Simulation summary

compound  case  method  remark  result
amorphous SiO2 with 4.1×10¹⁴ OH/cm²  reaction Al(iBu)3 → AlC8H18* + C4H9* (Al(iBu)3 = triisobutylaluminium), 1.45 nm² cell  HSE06-D3(BJ)//r²SCAN+rVV10  r2SCAN+rVV10 missed its lab check on barriers; one patch of a glass that a learned potential made; the slab has a lower form  ΔE‡ (from the adsorbed state) 1.24 eV; TS energy relative to separated reactants -0.31 eV
2×1-reconstructed Si(001), otherwise H-terminated  reaction Si2H6(g) → SiH3* + SiH3* (dissociative adsorption) at neighbouring atoms of two dimers in one row (bare Si and bare Si), 2.36 nm² cell  r²SCAN+rVV10  this method missed its lab check on barriers  transition-state energy relative to the adsorbed state 0.29 eV; transition state energy with respect to the isolated reactants -0.09 eV; reverse reaction barrier 2.65 eV; overall reaction barrier, maximum energy rise from any state to a subsequent state 0.29 eV
otherwise hydrogen-covered germanium (110) surface  reaction Br* + H* → HBr(g) (recombinative desorption) at two bonded surface atoms (Ge-Br and Ge-H), 1.36 nm² cell  RPBE//r²SCAN+rVV10  r2SCAN+rVV10 missed its lab check on barriers  activation barrier 1.65 eV; activation energy of the reverse reaction starting from the adsorbed products 0.06 eV; overall activation energy, largest rise from any state to a later one, with desorption included 1.65 eV
hydroxylated anatase TiO2(001) surface with a terminal OH density of 4.7 nm⁻²  reaction O-H* + ZnEt2 → O-ZnEt* + C2H6 (first ligand exchange), 1.28 nm² cell  r²SCAN+rVV10  this method missed its lab check on barriers  transition-state energy relative to the adsorbed state 0.29 eV; transition state energy with respect to the isolated reactants -0.43 eV; activation energy of the reverse reaction starting from the adsorbed products 1.67 eV; overall activation energy, largest rise from any state to a later one, with desorption included 0.29 eV